Q: What does r²SCAN give for a Ga atom (bonded to 5 O; 3.98 Å from the defect) at interstitial H (charge -1; as H on metal; nearest metals In at 1.8 Å, Ga at 1.9 Å, Ga at 2.5 Å, Ga at 2.8 Å and In at 3.8 Å) in amorphous InGaZnO₄ quenched at 3 K/ps (remark: such values missed their lab check; a learned potential made the glass; usually not the lowest form at this charge; includes a lasting rearrangement of the glass)?
A: The ⁷¹Ga C_Q is -21.0 MHz and the electric field gradient asymmetry parameter is 0.67.

Q: What does optB88-vdW//r²SCAN+rVV10 give for an inhibitor layer of 1-hexyne (bound by BuCCH → C6H9* + ½ H2) on bare TiN(100) (1.78 nm² cell) (remark: r2SCAN+rVV10 missed its lab check on layers' densities and losses; its electronic state is in doubt)?
A: The mean reaction energy of the molecules added between 0 and 0.6 per nm² is -0.74 eV, the mean reaction energy of the molecules added between 0.6 and 1.1 per nm² is -0.89 eV, the mean reaction energy of the molecules added between 1.1 and 1.7 per nm² is -0.90 eV, the mean reaction energy of the molecules added between 1.7 and 2.2 per nm² is -1.01 eV, the mean reaction energy of the molecules added between 2.2 and 3.4 per nm² is -0.98 eV and the mean reaction energy of the molecules added between 3.4 and 3.9 per nm² is -0.50 eV.

Task: estimate the harmonic transition-state theory on r²SCAN+rVV10//rev-vdW-DF2 result for the CH₂C* + O* → CHC* + OH* step on the (110) surface of Mo (remark: the same calculation in rev-vdW-DF2 missed its lab check on barriers; only an estimate, as no saddle converged).
Answer: lg(k_f/s⁻¹) at 200 °C, site-normalised, unit coverages 3.0, lg(k_f/s⁻¹) at 300 °C, site-normalised, unit coverages 4.7, lg(k_f/s⁻¹) at 400 °C, site-normalised, unit coverages 5.9 and 300 °C reverse rate constant per site at unit coverages, log10(k/s⁻¹) 6.2

Task: estimate the r²SCAN-D4//ωB97X-D3(BJ) result for the dissociation of an isolated SbOF molecule into SbF and O⁻ upon capture of a free electron (remark: not checked against measurements).
Answer: thermochemical threshold at 0 K 3.25 eV

Task: estimate the transition-state theory on PBEsol with r²SCAN+rVV10's prefactor result for a single Cu adatom at a close-packed step, with Sn in every second site of its edge, of Cu(100) (remark: the same calculation in r2SCAN+rVV10 missed its lab check on barriers; the adatom is metastable, as it's lower once it enters or rearranges the surface; the added element's arrangement is assumed; the prefactor is assumed, and may be tenfold off).
Answer: rate constant k(25 °C) per path for descent of the step by the exchange mechanism 1e+08 s⁻¹, rate constant k(100 °C) per path for descent of the step by the exchange mechanism 8.5e+08 s⁻¹, rate constant k(250 °C) per path for descent of the step by the exchange mechanism 9.3e+09 s⁻¹ and rate constant k(400 °C) per path for descent of the step by the exchange mechanism 3.5e+10 s⁻¹

Q: What does HSE give for L12 Pd₃Sc (at the r2SCAN equilibrium geometry)?
A: The average Fermi velocity is 8.27 ×10⁵ m/s.

Task: estimate the r²SCAN-D4//ωB97X-D3(BJ) result for the gas-phase dissociative ionization e⁻ + As(SiMe3)Cl2 → AsCl2⁺ + SiMe3 + 2 e⁻ (remark: not checked against measurements).
Answer: thermochemical threshold at 0 K 11.22 eV

Task: estimate the optB88-vdW on rev-vdW-DF2 geometries result for an ordered monolayer of the phosphonic acid C12H24F3O3P (R-PO(OH)2 → RPO3H* + H*, R = 12,12,12-trifluorododecyl, H* on a surface anion) on bare Cu2O(111) (remark: this kind of calculation missed its lab check; a non-stoichiometric surface may be more stable; at one density or more, includes a rearrangement of the surface; at one density or more, a proton has passed between the heads, so the equation gives their average form).
Answer: packing density with the lower energy per molecule (2.15 vs. 3.23) 3.23 molecules/nm²

Q: What does HSE give for V_O near the a-Al₂O₃/a-InGaZnO₄ interface (5.1 Å into the amorphous Al2O3 from interface 1, total charge +1, reaction: H in the O vacancy → the vacancy + H on a nearby anion) (remark: one path at one site in one model; not checked against measurements)?
A: The forward energy barrier is 2.34 eV, the activation energy of the reverse reaction is 0.69 eV and the reaction energy is 1.65 eV.

Q: What does transition-state theory on RPBE//r²SCAN+rVV10 give for the reaction H2(g) + C2H5* → H* + C2H6(g) (exchange with a surface group; the molecule's H atom bonds to the surface group's C atom, and the rest of the molecule stays on the surface) at a surface Ga atom on otherwise bare GaN(11-20) (N-H at a neighbouring site, 1.14 nm² periodic surface cell) (remark: not checked against measurements)?
A: The log10 of the number of barrier crossings per second per free site from the gas at 1 Torr, 700 °C is -4.9, the log10 of the number of barrier crossings per second per free site from the gas at 1 Torr, 900 °C is -3.4 and the log10 of the number of barrier crossings per second per free site from the gas at 1 Torr, 1100 °C is -2.3.

Q: What does RPBE give for Al substituting for Ru at the Σ5 (210)[001] symmetric tilt grain boundary in RuAl with the CsCl structure (one antisite atom per 1.19 nm²) (remark: not checked against measurements)?
A: The antisite-induced change in the ideal work of separation, per antisite atom, in the Rice-Wang model (negative if cohesion is weakened), antisite atom at the lowest-energy site on either fracture surface is -0.63 eV.

Q: What does r²SCAN give for a sodium-on-gallium substitution in beta-gallia (Ga site (6 × O, 1.94–2.07 Å), q = -2) (remark: such values missed their lab check)?
A: The initial-state O 1s core-level binding energy shift relative to the pristine crystal for an atom 2.1 Å from the defect center is -1.81 eV, the oxygen 1s initial-state chemical shift in binding energy, referenced to the perfect lattice and averaged over the 2 atoms in the lower-valued of 2 distinct sets lying 2.2 Å from the centre of the defect is -1.73 eV, the initial-state O 1s core-level binding energy shift relative to the pristine crystal for an atom 2.2 Å from the defect center (higher value of 2 inequivalent site types at that distance) is -1.47 eV, the initial-state E_B(defective) − E_B(pristine) for O 1s, averaged over 2 atoms 2.3 Å from the defect center is -1.38 eV and the initial-state O 1s core-level binding energy shift relative to the pristine crystal for an atom 3.4 Å from the defect center is -0.51 eV.

Task: estimate the rev-vdW-DF2 result for cyclo[CH2CH2CH2CH2CHCH] adsorbed on Si-terminated Mo5Si3(110) (remark: this method missed its lab check).
Answer: adsorption energy (negative values indicate binding) -1.44 eV and formation energy w.r.t. CH₄(g) + H₂(g) 3.79 eV

Task: estimate the ωB97M-V/C-PCM//B3LYP-D4 result for the aqueous-phase hydrolysis of the Si-O linkage by H₃O⁺ in the SiF₃-OSi(OH)F₂ cluster representing SiO₂ (explicit solvation by 3 further H2O, 1 mol/L etchant, second pathway other than the lowest identified, proceeding associatively) (remark: this method missed its lab check; probably too high, as the hydronium must stay beside the bond).
Answer: Gibbs free energy barrier at 25 °C (largest rise from the reactants or any preceding minimum) 95.5 kJ mol⁻¹

Q: What does r²SCAN give for indium-doped wurtzite AlN (8.33% of cation sites) ((0001) film, in-plane biaxial strain +1%, a single quasi-random Al₄₄In₄N₄₈ configuration, best (lowest) unconstrained path found for reversing P in 48 f.u.) (remark: not checked against measurements)?
A: The polarisation switching barrier is 85.4 meV per formula unit.

Task: estimate the r²SCAN+rVV10 with HSE06 band edges result for a chromium-on-indium substitution in zinc blende indium(III) arsenide [F-43m] (remark: spin-orbit coupling matters here, and is left out; less sure for a partly filled d or f shell; this method missed its lab check).
Answer: ε(0/+1) − E_v 0.24 eV and E_c − ε(0/+1) 0.19 eV
In experiments on InAs (F-43m), the defect level below the conduction band is 160 meV (for Cr, donor).

Q: What does RPBE//rev-vdW-DF2 give for the reaction Ti(N(CH3)2)4* → Ti(N(CH3)2)3* + N(CH3)2* on Si-terminated TiSi(210) (axes b < c < a) (remark: the barrier may be too low, as DFT didn't follow the whole path; the reactant is unbound in this method, so this means little; the top lies below the separated reactants or products)?
A: The reaction barrier measured from the adsorbed reactant is -0.08 eV.

Task: estimate the HSE06 at r²SCAN's lattice result for a carbon-on-oxygen substitution neighboring an yttrium-on-hafnium substitution in monoclinic hafnium dioxide (charge 0, at a 3-fold site of O, C1 symmetry, local vibrational mode: the only one) (remark: its lab check passed, but had no case like this).
Answer: harmonic wavenumber 911 cm^-1

Q: What does LAK give for F replacing O in amorphous Al₂O₃ between ruthenium (0001) electrodes (N = 10.5×10¹³ cm⁻², a-Al₂O₃ site coordinated to 3 Al, 8.2 Å from the electrode's outermost plane at interface 1) (remark: one site in one model; includes another atom's leaving its site; includes a wider rearrangement of the stack; far spins add noise; not checked against measurements)?
A: The formation energy with the electron reservoir at the electrode Fermi level and F₂ and O₂ molecules as the atomic reservoirs is -2.83 eV.

Q: What does CCSD(T)//ωB97X-D3(BJ) give for the gas-phase ion-pair formation e⁻ + TiH3 → TiH2⁺ (rearranged) + H⁻ + e⁻ (remark: not checked against measurements)?
A: The thermochemical threshold at 0 K is 9.04 eV.

Q: What does HSE give for a chromium-on-silicon substitution in alpha-quartz silicon dioxide [P3₂21] (charge 0, spin 1, about C2 symmetry, nucleus: O with 2 Si at 1.61 Å, 3.53 Å from the atom with the most spin, mean of 2 alike)?
A: The ¹⁷O hyperfine coupling (A_xx + A_yy + A_zz)/3 is -0.68 MHz, the ¹⁷O dipolar hyperfine coupling T (A∥ = a_iso + 2T) is -0.27 MHz, the electric quadrupole interaction constant eQV_zz/h of O-17 is -5.41 MHz, the asymmetry parameter η is 0.22, the atomic spin population (Voronoi partitioning) is 0.001 electrons and the PAW-sphere p spin population of the atom is 0.001 electrons.

Q: What does GGA-PBEsol give for P21/c ZrO₂ with 6.25% of the cations replaced by Ti (epitaxially strained to the (111) plane of the polar phase at +3% biaxial strain, in its own lowest-energy orientation, single Zr₃₀Ti₂O₆₄ SQS) (remark: not checked against measurements)?
A: The pseudocubic lattice parameter, shortest axis is 4.964 Å, the median of the three pseudocubic lattice parameters is 5.139 Å and the pseudocubic long-axis length is 5.333 Å.

Q: What does GGA-PBEsol give for diffusion of the Al self-interstitial along the coincidence interface of CoAl(110) with Si-terminated 3C-SiC(111) (matched at 8:11 surface cells, rotated by 12.4°, SiC strained by 3.1% and -3.3%) (remark: the same calculation in r2SCAN missed its lab check; an idealized interface; metastable, as the host can rebuild around the defect; not relaxed in its magnetic state; the interface was relaxed in a higher electronic state)?
A: The migration barrier along [1-10] is 1.62 eV.

Q: What does r²SCAN give for Y on Ge's site in diamond-cubic Ge [Fd-3m] (in its lowest form at each charge)?
A: The minimum principal component of the elastic dipole tensor, charge state +1, Fermi level at the valence band maximum (positive for expansion) is -6.2 eV, the intermediate principal double-force moment of the defect (elastic dipole, positive = expansive), charge +1, Fermi level at the top of the valence band is 13.0 eV and the largest elastic dipole eigenvalue at charge +1, Fermi energy at the valence-band maximum (positive if the lattice expands) is 13.0 eV.

Task: estimate the harmonic transition-state theory on r²SCAN+rVV10//rev-vdW-DF2 result for the surface dissociation step CHCHCCCH* + * → CHCHCCC* + H* on Ni/Si-terminated NiSi(111) (remark: the same calculation in rev-vdW-DF2 missed its lab check on barriers).
Answer: lg(k_fwd/s⁻¹) at 200 °C -6.2, lg(k_fwd/s⁻¹) at 300 °C -2.7, lg(k_fwd/s⁻¹) at 400 °C -0.2 and 300 °C reverse rate constant per site at unit coverages, log10(k/s⁻¹) 0.4

Task: estimate the PBEsol ΔSCF on r²SCAN geometries result for a Zr atom (bonded to 7 O at 2.02 to 2.43 Å; 3.3 Å into the amorphous ZrO2 from the electrode's outer plane) in a stack of amorphous ZrO₂ layer between (001)-oriented TiN electrodes with an additional 5.2 oxygen atoms per square nanometre (remark: atoms' shifts narrowly missed their lab check; one small model of the interface; a final state screened by an electron from the metal, up to 1 eV under the poorly screened one; the oxide's binding energies are probably too high).
Answer: Zr 3d binding-energy shift from gaseous ZrF₄ (Fermi-level reference for the solid, vacuum-level reference for the gas) -8.98 eV

Task: estimate the B2GP-PLYP-D3(BJ)//ωB97X-D3(BJ) result for the gas-phase dissociative ionization e⁻ + NtBu → tBu⁺ + N + 2 e⁻ (parent molecule: tert-butylnitrene) (remark: not checked against measurements).
Answer: thermochemical threshold at 0 K 9.68 eV

Task: estimate the r²SCAN+rVV10//rev-vdW-DF2 result for the surface dissociation step AlH₂Cl* + * → AlH₂* + Cl* on Al/Ir-terminated IrAl(110) (remark: the same calculation in rev-vdW-DF2 missed its lab check).
Answer: transition-state energy referenced to the vapour-phase reactant -3.21 eV

Q: What does r²SCAN+rVV10 give for the reaction In (second layer) + Si (top layer) → In (top layer) + Si (second layer) (direct exchange between the top two layers; the two bonded atoms swap places directly, with no adatom or vacancy to help) on bare Si(001)-2×1 surface (periodic surface cell, 2.36 nm²) (remark: the surface rearranged as it relaxed)?
A: The ΔE_ZPE of activation is -0.04 eV and the zero-point energy correction to the reaction energy is 0.01 eV.

Task: estimate the DD-RSH-CAM result for magnesium in an interstitial position in rhombohedral yttrium oxide fluoride (remark: this charge state isn't settled).
Answer: minimum Mg–O interatomic distance in charge state +2 2.06 Å and minimum Mg–O interatomic distance in charge state 0 2.06 Å

Q: What does harmonic transition-state theory on RPBE//rev-vdW-DF2 give for the reaction Ir(MeCp)(cod)* → Ir(cod)* + (MeCp)* on Ir(111) (cod: 1,5-cyclooctadiene) (remark: the saddle is mainly another motion than the bond's breaking; the reactant is unbound in this method, so this means little)?
A: The lg(k_fwd/s⁻¹) at 200 °C is 0.6, the lg(k_fwd/s⁻¹) at 300 °C is 2.8 and the lg(k_fwd/s⁻¹) at 400 °C is 4.4.

Task: estimate the GGA-PBEsol result for rutile TiO2 with 2 La for Ti and 1 O vacancy in 8 formula units (lowest arrangement found, (101) film clamped to the lattice of MoO2, space group P1, the ideal rutile cell's axes) (remark: not checked against measurements; the rutile cell is probably only metastable; the rutile cell is partly reconstructed; for one orientation of the dopants).
Answer: a 4.963 Å, cell parameter along the b axis 4.888 Å, unit cell parameter c 3.150 Å, cell volume divided by the number of formula units 36.80 Å³ and max(abs(α − 90°), abs(β − 90°), abs(γ − 90°)) 13.3 degrees